DFT results

Calculations on WRh<sub>3</sub> [P6<sub>3</sub>/mmc] (at the r2SCAN equilibrium geometry) with PBEsol + Boltzmann transport with a constant mean free path (remark: the same calculation in r2SCAN missed its lab check) yield an apparent carrier density 1/(e·abs(⟨R<sub>H</sub>⟩)) at 295 K of 5.85 ×10²² cm⁻³ and a ratio of Hall mobility to mean free path (in nm) at 295 K of 1.05 cm²/Vs.

With HSE06 + Boltzmann transport with a constant mean free path, we obtain for Pd<sub>3</sub>Tl<sub>2</sub>S<sub>2</sub> [R-3m] (at the r2SCAN equilibrium geometry) (remark: the same calculation in r2SCAN missed its lab check) an apparent carrier density 1/(e·abs(⟨R<sub>H</sub>⟩)) at 295 K of 0.900 ×10²² cm⁻³ and a ratio of Hall mobility to mean free path (in nm) at 295 K of 2.64 cm²/Vs.

With PBEsol + Boltzmann transport with a constant mean free path, we obtain for CdI2-type NiTe<sub>2</sub> (at the r2SCAN equilibrium geometry) (remark: the same calculation in r2SCAN missed its lab check; without dispersion, so weakly bound layers or chains may lie too far apart) an apparent carrier density 1/(e·abs(⟨R<sub>H</sub>⟩)) at 295 K of 4.22 ×10²² cm⁻³ and a ratio of Hall mobility to mean free path (in nm) at 295 K of 1.09 cm²/Vs.

Calculations on Ti<sub>2</sub>PbC MAX phase (at the r2SCAN equilibrium geometry) with LAK + Boltzmann transport with a constant mean free path (remark: the same calculation in r2SCAN missed its lab check; so anisotropic that a polycrystal's value can lie far from the mean) yield an apparent carrier density 1/(e·abs(⟨R<sub>H</sub>⟩)) at 295 K of 2.69 ×10²² cm⁻³ and a ratio of Hall mobility to mean free path (in nm) at 295 K of 1.86 cm²/Vs.

With LAK + Boltzmann transport with a constant mean free path, we obtain for Rb<sub>2</sub>Hg<sub>7</sub> [P-3m1] (at the r2SCAN equilibrium geometry) (remark: the same calculation in r2SCAN missed its lab check) an apparent carrier density 1/(e·abs(⟨R<sub>H</sub>⟩)) at 295 K of 1.84 ×10²² cm⁻³ and a ratio of Hall mobility to mean free path (in nm) at 295 K of 1.07 cm²/Vs.

Calculations on CaBe2Ge2-type LaIr<sub>2</sub>Si<sub>2</sub> (at the r2SCAN equilibrium geometry) with PBEsol + Boltzmann transport with a constant mean free path (remark: the same calculation in r2SCAN missed its lab check; so anisotropic that a polycrystal's value can lie far from the mean) yield an apparent carrier density 1/(e·abs(⟨R<sub>H</sub>⟩)) at 295 K of 2.52 ×10²² cm⁻³ and a ratio of Hall mobility to mean free path (in nm) at 295 K of 1.68 cm²/Vs.

Calculations on YB<sub>4</sub> [P4/mbm] (at the r2SCAN equilibrium geometry) with r2SCAN + spin-orbit coupling + Boltzmann transport with a constant mean free path (remark: the same calculation in r2SCAN missed its lab check; so anisotropic that a polycrystal's value can lie far from the mean) yield an apparent carrier density 1/(e·abs(⟨R<sub>H</sub>⟩)) at 295 K of 1.00 ×10²² cm⁻³ and a ratio of Hall mobility to mean free path (in nm) at 295 K of 2.05 cm²/Vs.

Calculations on Nb<sub>2</sub>C [P-3m1] (at the r2SCAN equilibrium geometry) with r2SCAN + Boltzmann transport with a constant mean free path (remark: this method missed its lab check; the lattice has imaginary phonons at 295 K in one or more functionals) yield an apparent carrier density 1/(e·abs(⟨R<sub>H</sub>⟩)) at 295 K of 0.350 ×10²² cm⁻³ and a ratio of Hall mobility to mean free path (in nm) at 295 K of 7.09 cm²/Vs.

With HSE06 + Boltzmann transport with a constant mean free path, we obtain for LiAu3Sn4 [P63mc] (r2SCAN structure) (remark: the same calculation in r2SCAN missed its lab check; so anisotropic that a polycrystal's value can lie far from the mean) an apparent carrier density 1/(e·abs(⟨R<sub>H</sub>⟩)) at 295 K of 2.51 ×10²² cm⁻³ and a ratio of Hall mobility to mean free path (in nm) at 295 K of 1.25 cm²/Vs.

Calculations on LuZn2 [Imma] (r2SCAN structure, axes a < b < c) with HSE06 + Boltzmann transport with a constant mean free path (remark: the same calculation in r2SCAN missed its lab check) yield an apparent carrier density 1/(e·abs(⟨R<sub>H</sub>⟩)) at 295 K of 4.96 ×10²² cm⁻³ and a ratio of Hall mobility to mean free path (in nm) at 295 K of 0.888 cm²/Vs.

Calculations on NaHg2 [P6/mmm] (r2SCAN structure) with r2SCAN + Boltzmann transport with a constant mean free path (remark: this method missed its lab check; the lattice has imaginary phonons at 295 K in one or more functionals; the bands' parts of the mean Hall coefficient nearly cancel, so unequal scattering could change even its sign) yield an apparent carrier density 1/(e·abs(⟨R<sub>H</sub>⟩)) at 295 K of 18.6 ×10²² cm⁻³ and a ratio of Hall mobility to mean free path (in nm) at 295 K of 0.252 cm²/Vs.

Calculations on Li<sub>7</sub>Ge<sub>2</sub> [Cmmm] (structure optimized with r2SCAN, axes chosen so that b > a > c) with LAK + Boltzmann transport with a constant mean free path (remark: the same calculation in r2SCAN missed its lab check; so anisotropic that a polycrystal's value can lie far from the mean) yield an apparent carrier density 1/(e·abs(⟨R<sub>H</sub>⟩)) at 295 K of 3.44 ×10²² cm⁻³ and a ratio of Hall mobility to mean free path (in nm) at 295 K of 0.368 cm²/Vs.

With PBEsol + Boltzmann transport with a constant mean free path, we obtain for Sr<sub>2</sub>Cu<sub>6</sub>P<sub>5</sub> [I4/mmm] (at the r2SCAN equilibrium geometry) (remark: the same calculation in r2SCAN missed its lab check) an apparent carrier density 1/(e·abs(⟨R<sub>H</sub>⟩)) at 295 K of 0.799 ×10²² cm⁻³ and a ratio of Hall mobility to mean free path (in nm) at 295 K of 2.84 cm²/Vs.

With PBEsol + Boltzmann transport with a constant mean free path, we obtain for Ru2Si [Pnma] (r2SCAN structure, axes b < a < c) (remark: the same calculation in r2SCAN missed its lab check) an apparent carrier density 1/(e·abs(⟨R<sub>H</sub>⟩)) at 295 K of 6.55 ×10²² cm⁻³ and a ratio of Hall mobility to mean free path (in nm) at 295 K of 0.769 cm²/Vs.

Calculations on BaPdSi3 [I4mm] (r2SCAN structure) with HSE06 + Boltzmann transport with a constant mean free path (remark: the same calculation in r2SCAN missed its lab check) yield an apparent carrier density 1/(e·abs(⟨R<sub>H</sub>⟩)) at 295 K of 16.3 ×10²² cm⁻³ and a ratio of Hall mobility to mean free path (in nm) at 295 K of 0.249 cm²/Vs.

With r2SCAN + Boltzmann transport with a constant mean free path, we obtain for A15 V<sub>3</sub>Co (at the r2SCAN equilibrium geometry) (remark: this method missed its lab check) an apparent carrier density 1/(e·abs(⟨R<sub>H</sub>⟩)) at 295 K of 5.89 ×10²² cm⁻³ and a ratio of Hall mobility to mean free path (in nm) at 295 K of 0.763 cm²/Vs.